| Compound | Symmetry | Case | Theory | Remark | Result | measured |
|---|---|---|---|---|---|---|
| ordered Zr0.5Ti0.5O2 | P2_1, No. 4 | (001) surface, film thickness 10.3 Å | RPBE | - | ionisation energy 3.96 eV | - |
| ordered AlP0.5As0.5 | R3m, No. 160 | (11-20) surface, film thickness 17.7 Å | PBEsol | - | ionisation energy 5.47 eV | - |
| NiAl3 | Pm-3m, No. 221 | - | EAM (force field) | - | mean atomic volume 13.7 Å³/atom | - |
| Cu7AgO4 | P2/m, No. 10 | neutral Cu vacancy (site 2 of 4), pure-element reservoirs, 24-atom supercell | PET-OMat-S (machine-learned potential) | - | formation energy 0.55 eV | - |
| ordered In0.5Al0.5N | R-3m, No. 166 | (10-10) surface, film thickness 4.5 Å | HSE06 | - | calculated VBM–CBM gap 0.00 eV | In0.5Al0.5N (alloy, wurtzite, P63mc): optical gap = 2.56 eV (film, sputtered on sapphire, degenerate n-type 10^20-10^21 cm-3, Burstein-Moss shifted) |
| GaMn | P2_13, No. 198 | (001) surface, film thickness 4.7 Å | PBEsol | - | DOS within ~0.2 eV of E_F 0.776 states/eV per atom; spin polarization near the Fermi level -7.81 %; max. atomic spin moment m_s 2.510 μB | - |
| Zn3CdMg2O6 | Pm, No. 6 | - | PBE | - | CBM effective mass 0.20 m₀ | - |
| CoCu | P63/mmc | - | RPBE | - | DOS within ~0.2 eV of E_F 0.988 states/eV per atom; Fermi-surface average of v_F 3.155 10⁵ m/s; spin polarization near the Fermi level -66.77 %; max. atomic spin moment m_s 1.528 μB | - |
| ordered InSe0.5S0.5 | P3m1, No. 156 | - | vdW-DF-C09 | - | calculated VBM–CBM gap 0.46 eV | - |
| WMoSe3Te | C2/m | sheet, 1 layer | r2SCAN+D3(BJ) | - | average nearest-neighbor distance ⟨d_NN⟩ 2.560 Å; height difference Δz between the highest and lowest atoms 3.538 Å; a 3.359 Å; length of lattice vector b 5.815 Å | - |
| ZnGdSi | P-6m2, No. 187 | (11-20) surface, film thickness 4.1 Å | PBEsol | - | net spin moment 2.45 μ_B/atom | - |
| NiFeB2 | Pmc2_1, No. 26 | (010) surface, film thickness 3.9 Å | PBE | doubtful | calculated VBM–CBM gap 0.00 eV | - |
| Cu2ZnPbS4 | I-4 | (100) surface, 11.1 Å film | PBE | - | vacuum work function 4.97 eV | - |
| GaAgNBr | R3m, No. 160 | (11-20) surface, film thickness 8.3 Å | PBEsol | - | ionisation energy 6.22 eV | - |
| ThCr2Si2-type BaPd2As2 | I4/mmm | (100) surface, 9.0 Å film | PBE | - | surface energy 0.61 J/m2 | - |
| SnPb4S4Te | Cm, No. 8 | neutral S vacancy (site 4 of 4), pure-element reservoirs, 30-atom supercell | PBEsol | - | formation energy 1.98 eV | - |
| Ta2ZrC3 | P-3m1, No. 164 | - | PBEsol | - | DOS within ~0.4 eV of E_F 0.301 states/eV per atom | - |
| Ge2Sc2Te5 | P-3m1, No. 164 | neutral Te vacancy (next to 3 Ge and 3 Sc), pure-element reservoirs, 36-atom supercell | vdW-DF-C09 | doubtful: it includes the strain energy of another functional's geometry | formation energy 2.73 eV | - |
| B4Sb3P | P-43m, No. 215 | - | PBEsol | - | highest Gamma-point phonon wavenumber of the calculated cell 666.4 cm^-1; enthalpy of mixing ΔH_mix from the F-43m end members BP and BSb 87.97 meV per atom | - |
| LiGaSe2 | Pna21 | Sb substituting for Se (site 1 of 2), 1 in 16 | HSE06@PBE | doubtful | calculated largest gap near E_F 1.284 eV | undoped LiGaSe2 (Pna21): band gap = 3.57 eV |
| Ge | I4/mmm | (110) surface, 12.2 Å film, hydrogen-capped | PBE | - | ionisation energy 4.38 eV | - |
| WMoSSe3 | P3m1 | Cl substituting for Se (site 2 of 3), 1 in 12 | LDA | doubtful | net spin magnetization integrated over the cell 0.000 μB; max. atomic spin moment m_s 0.000 μB | - |
| ordered In0.75Ga0.25N | Cm, No. 8 | - | PET-OMat-S (machine-learned potential) | - | mean atomic volume 15.0 Å³/atom | - |
| Ge6Si | Cm, No. 8 | substitutional B impurity at the Si site (site 2 of 2), 1 of 6 replaced | PBE | - | a 6.955 Å; length of lattice vector b 4.012 Å; unit-cell parameter c 23.05 Å; mean distance between the dopant and its 4 nearest neighbours 2.176 Å; volume change per atom -2.466 % | - |